Al2Ga3InN6 in Cm, #8
functional: HSE06@PBE
calculated maximum bandgap in the neighbourhood of the Fermi energy: 2.856 eV
calculated gap between the highest occupied and lowest unoccupied levels: 2.856 eV

Al2SbBi in P-4m2
functional: LDA
calculated maximum bandgap in the neighbourhood of the Fermi energy: 0.678 eV
calculated gap between the highest occupied and lowest unoccupied levels: 0.678 eV

Al7Te10 in R32, #155
functional: PBE0@PBE
calculated maximum bandgap in the neighbourhood of the Fermi energy: 2.910 eV
calculated gap between the highest occupied and lowest unoccupied levels: 2.910 eV

Cu7InO4 in C2/m, #12, F substitutional on O (4-fold site), 1 in every 12 substituted
functional: PBE+D3(BJ)
calculated maximum bandgap in the neighbourhood of the Fermi energy: 0.350 eV
calculated gap between the highest occupied and lowest unoccupied levels: 0.000 eV